DFT results

formula	symmetry	case	method	remark	result
pseudomorphic Al0.25Ga0.75N on GaN(0001)	-	mean line of the regular N atoms inside the Al0.25Ga0.75N in a stack	r2SCAN ΔSCF on HSE06 geometries	one small model of the interface; the alloy is an ordered stand-in; includes this model's interface dipole	N 1s XPS peak shift toward higher binding energy from the average position inside the GaN -0.05 eV
wurtzite GaN	P63mc	Se on N's site, charge +1, atom: N with 4 Ga at 1.91 to 1.96 Å, 3.3 Å from the defect	r2SCAN ΔSCF	such values missed their lab check	ΔBE(N 1s) vs. defect-free bulk 0.45 eV; N 1s initial-state CLS vs. defect-free bulk 0.47 eV; core-hole screening component of the nitrogen 1s XPS chemical shift vs. the defect-free crystal -0.02 eV
amorphous Si₃N₄ bearing 4.3 NH₂ groups and 4.3 NH groups per square nanometer	-	N atom (in C6H18HfN3; bonded to 2 C and Hf, and to Si of the surface) of the adsorbed product of the step N-H* + Hf(NMe2)4 → N-Hf(NMe2)3* + HNMe2, coverage 0.86 per nm²	r2SCAN ΔSCF on r2SCAN+rVV10 geometries	not checked against measurements; one small patch, and a learned potential made the glass; the surface is metastable, as it has a lower form; the product may have lower forms	N 1s XPS chemical shift vs. N bonded to 2 C and one Hf in gaseous tetrakis(dimethylamido)hafnium -0.37 eV; nitrogen 1s chemical shift (initial-state part, relative to nitrogen bonded to 2 C and Hf in TDMAH vapour) 0.64 eV; final-state (FS) term of the N 1s CLS vs. N coordinated by 2 C and Hf in a free TDMAH molecule -1.01 eV
a-SiO₂ (4.1 OH/nm²)	-	N atom (in C8H25N4Sn; bonded to H, 2 C and Sn) of reacted Sn(NMe2)4 (turned into C8H25N4Sn (with H from the slab, on O)), coverage 0.69 per nm²	PBEsol ΔSCF on r2SCAN+rVV10 geometries	not checked against measurements; one small patch, and a learned potential made the glass; the surface is metastable, as it has a lower form; other products may be lower	N 1s core-level shift relative to N bonded to 2 C and Sn in gas-phase Sn(NMe2)4 2.28 eV
a-InGaZnO₄ (6.9 OH/nm²)	-	N atom (in C6H18HfN3; bonded to 2 C and Hf; one of 2 alike) of the adsorbed product of the step O-H* + Hf(NMe2)4 → O-Hf(NMe2)3* + HNMe2, coverage 0.86 per nm²	PBEsol ΔSCF on r2SCAN+rVV10 geometries	not checked against measurements; one small patch, and a learned potential made the glass; the surface is metastable, as it has a lower form; the product may have lower forms	N 1s XPS chemical shift vs. N bonded to 2 C and one Hf in gaseous tetrakis(dimethylamido)hafnium -0.61 eV
Si(100)-(2×1), with one H on each dimer atom	-	N atom (in C6H18N3Sn; bonded to 2 C and Sn; one of 3 alike) of the adsorbed product of the step Si-H* + Sn(NMe2)4 → Si-Sn(NMe2)3* + HNMe2, coverage 0.85 per nm²	r2SCAN ΔSCF on r2SCAN+rVV10 geometries	not checked against measurements; the product may have lower forms	N 1s core-level shift relative to N bonded to 2 C and Sn in gas-phase Sn(NMe2)4 -1.32 eV; initial-state contribution to ΔEB(N 1s), referenced to the N site with one Sn and 2 C neighbors in Sn[N(CH3)2]4(g) 0.05 eV; final-state (screening) part of the N 1s shift (relative to N bonded to 2 C and Sn in gaseous Sn(NMe2)4) -1.37 eV
Mo(110), with half a layer of O in threefold hollows (2×1)	-	N atom (bonded to 2 C and Sn, and to Mo of the surface; one of 2 alike) of intact adsorbed Sn(NMe2)4, coverage 0.89 per nm²	RPBE ΔSCF on r2SCAN+rVV10 geometries	not checked against measurements	vacuum-referenced N 1s binding-energy shift (using the adsorbate-free surface work function) relative to N bonded to 2 C and Sn in gaseous Sn(NMe2)4 0.04 eV
SiO₂ film on Si₃N₄	-	N atom (bonded to 3 Si at 1.70 to 1.71 Å; 3.3 Å from the defect's centre; 5.6 Å into the amorphous Si3N4 from the interface) at a Si dangling bond (backed by three N) (charge -1; 6.9 Å into the amorphous Si3N4 from the interface) in a stack	PBEsol ΔSCF on HSE06 geometries	atoms' shifts narrowly missed their lab check; one small model of the interface	ΔEB(N 1s) referenced to the average line position inside the a-Si₃N₄ layer without the defect -0.72 eV; initial-state part of ΔEB(N 1s) w.r.t. the mean EB of interior sites in amorphous Si₃N₄ with the defect absent -0.84 eV; ΔBE(N 1s), final-state component, w.r.t. avg. BE inside defect-free a-Si₃N₄ 0.12 eV
amorphous Al₂O₃ layer between (001)-oriented TiN electrodes with an additional 5.2 oxygen atoms per square nanometre	-	N atom (bonded to 4 Ti at 1.96 to 2.05 Å; 4.7 Å from the defect's centre; in the electrode's outer plane) at Al on Ti's site (2.0 Å into the amorphous Al2O3 from the electrode's outer plane) in a stack	r2SCAN ΔSCF	atoms' shifts narrowly missed their lab check; one small model of the interface; the stack has a lower, rebuilt form; includes a wider rearrangement of the stack; atoms move off their sites	N 1s BE shift vs. the same atom without the defect -0.29 eV
amorphous HfO₂ layer between (001)-oriented TiN electrodes with an additional 5.2 oxygen atoms per square nanometre	-	N atom (bonded to 5 Ti at 2.04 to 2.15 Å; 3.5 Å from the defect's centre; in the electrode's outer plane) at Si on Hf's site (3.1 Å into the amorphous HfO2 from the electrode's outer plane) in a stack	r2SCAN ΔSCF	atoms' shifts narrowly missed their lab check; one small model of the interface; the stack has a lower, rebuilt form	N 1s BE shift vs. the same atom without the defect -0.18 eV
Ru(0001) with 1 ML of H in fcc sites	-	N atom (bonded to C and N, and to Ru of the surface) of intact adsorbed 1,2,4-triazole, coverage 0.99 per nm²	PBEsol ΔSCF on r2SCAN+rVV10 geometries	not checked against measurements	core-level N 1s binding-energy shift (relative to N bonded to C and N in gaseous triazole, after adding the adsorbate-free surface's work function) -0.87 eV
bare CoSi2(111), ending in a Si-Co-Si trilayer	-	N atom (bonded to 2 C and Sn) of intact adsorbed Sn(NMe2)4, coverage 0.91 per nm²	RPBE ΔSCF on r2SCAN+rVV10 geometries	not checked against measurements; partly dissociated, with a bond stretched by over 18%; at best metastable, as a reacted form is lower; the hole is probably overscreened in this small cell; a charge-transfer final state, so the main line may lie higher	vacuum-referenced N 1s binding-energy shift (using the adsorbate-free surface work function) relative to N bonded to 2 C and Sn in gaseous Sn(NMe2)4 -0.08 eV